N DB with two Si back bonds and one Ga back bond near the Si3N4/GaN interfaces on the polar faces, 1.3 Å into the amorphous Si3N4 from interface 1, the Ga face, (0001), of GaN against Si3N4 by HSE (remark: one site in one model; the glass itself may hold the carrier; the carrier is trapped on other atoms nearby; involves a charge at which the stack's own anions bond to each other; this method missed its lab check) → E_t − E_v (+1/0), GaN 0.99 eV
Si_Ga centre near the interface of Al2O3-capped GaN(0001), 0.9 Å into the GaN from interface 1, the Ga face, (0001), of GaN against Al2O3 by HISS (remark: one site in one model; one charge is only metastable; the same calculation in HSE06 missed its lab check) → E_t − E_v (+1/-1), GaN 4.53 eV
O vacancy with 2 N in place of 2 O beside it near the interface of SiO2 on the polar faces of GaN, 0.7 Å into the amorphous SiO2 from interface 1, the Ga face, (0001), of GaN against SiO2 by HISS (remark: one site in one model; the defect moves or rebonds away from this site; includes a wider rearrangement of the stack; the same calculation in HSE06 missed its lab check) → E_t − E_v (+1/0), GaN 1.65 eV, E_t − E_v (0/-1), GaN 3.91 eV
interstitial H near the interface of HfO2 on GaN(0001), 1.2 Å into the GaN from interface 1, the Ga face, (0001), of GaN against HfO2, bonded to 1 N at charge +1, bonded to 1 Ga + 1 Hf at charge -1 by TASK (remark: one site in one model; its depth differs with its charge; the same calculation in HSE06 missed its lab check) → E_t − E_v (+1/-1), GaN 1.53 eV
a Ga vacancy near the interface of Al2SiO5 on GaN(0001), 0.8 Å into the GaN from interface 1, the Ga face, (0001), of GaN against Al2SiO5, at a site bonded to 3 N + 1 O by r²SCAN (remark: one site in one model; a metastable level in HSE06; the defect moves or rebonds away from this site; includes a wider rearrangement of the stack; not converged with the cell's size; a broken-symmetry spin state; the same calculation in HSE06 missed its lab check) → E_t − E_v (+3/0), GaN 0.72 eV
O on N's site with added H near the interface of pseudomorphic Al0.25Ga0.75N on GaN(0001), 3.4 Å into the Al0.25Ga0.75N from interface 1, the Ga face, (0001), of GaN against Al0.25Ga0.75N by HSE (remark: one site in one model; its depth differs with its charge; this method missed its lab check) → E_t − E_v (+2/0), GaN 2.43 eV
interstitial H near the interface of pseudomorphic Al0.5Ga0.5N on GaN(0001), 0.1 Å into the Al0.5Ga0.5N from interface 2, the N face, (000-1), of GaN against Al0.5Ga0.5N, bonded to 1 Ga + 1 N at charge +1, bonded to 2 Al + 1 Ga at charge -1 by HSE (remark: one site in one model; this method missed its lab check) → E_t − E_v (+1/-1), GaN 2.70 eV, depth of the (+1/-1) level below the GaN conduction band minimum 0.52 eV, E_t − E_v (+1/-1), Al0.5Ga0.5N 3.04 eV, depth of the (+1/-1) level below the Al0.5Ga0.5N conduction band minimum 1.11 eV